Simulation summary

[r²SCAN] a-InGaZnO4 (low density, 5.53 g/cc), In atom (bonded to 5 O; 2.78 Å from the defect) at interstitial H (charge -1; as a hydroxyl; nearest metals Ga at 2.4 Å, In at 2.8 Å, In at 2.8 Å, Ga at 2.9 Å and Zn at 2.9 Å) (remark: such values missed their lab check, which had only other elements; a learned potential made the glass; it may ionize in a larger cell; metals trap two of the electrons, and in HSE06 such forms are almost never as stable as charge +1; includes a lasting rearrangement of the glass): ¹¹⁵In NQCC (C_Q) = -269 MHz, EFG asymmetry parameter η = 0.70